DFT results

Q: What does HSE06 hybrid DFT give for As on Ga's site with added H near the interface of Al2O3 on As-terminated In0.5Ga0.5As(001) (interface 1 (Al₂O₃ on the upper As-terminated In₀.₅Ga₀.₅As(001) face), 5.5 Å into the In₀.₅Ga₀.₅As) (remark: one site in one model; one charge is only metastable; this method missed its lab check)?
A: The Fermi level position above the In₀.₅Ga₀.₅As VBM where the stable charge state changes between 0 and -1 is 0.59 eV.